DFT results

According to r2SCAN meta-GGA, wurtzite GaSb in P63mc, hexagonal has a θ_D from elastic constants of 261.6 K. In experiments on GaSb (F-43m), the Debye temperature is 266 K.
According to GFN1-xTB (tight binding), B4N3P in Amm2, orthorhombic has a θ_D from elastic constants of 1421 K.
According to GFN1-xTB (tight binding), Ga4PAs2Sb in Amm2 has a θ_D from elastic constants of 277.2 K.
At the GFN1-xTB (tight binding) level, Si3Ge2Sn in Imm2 shows a θ_D from elastic constants of 324.9 K.
At the DFT (PBE) level, bcc Fe shows a θ_D from elastic constants of 471.8 K. Experiment gives it a Debye temperature of 453 K (calorimetric, fit to whole heat capacity curve).
At the DFT (PBE) level, Ba2NbO6Ti in P4/mmm, tetragonal shows a θ_D from elastic constants of 553.7 K.
According to r2SCAN+D3(BJ)-ATM, As3GaIn3Sb in Amm2, orthorhombic has a θ_D from elastic constants of 245.5 K.
According to DFT (PBEsol), C2HfTa in P4/mmm, tetragonal has a θ_D from elastic constants of 575.9 K.
At the PET-OMAD-S (machine-learned potential) level, Ti in P6/mmm, hexagonal shows a θ_D from elastic constants of 426.7 K. As measured, Ti (phase not stated) has a Debye temperature of 420 K (calorimetric, from low-temperature heat capacity).
According to GFN1-xTB (tight binding), As2In3P in Imm2, orthorhombic has a θ_D from elastic constants of 201.8 K.
At the r2SCAN meta-GGA level, ordered Sn0.5Si0.5O2 in Cmmm, orthorhombic shows a θ_D from elastic constants of 755.7 K.
At the DFT (PBEsol) level, O4ScTa in I-4m2, tetragonal shows a θ_D from elastic constants of 428.0 K.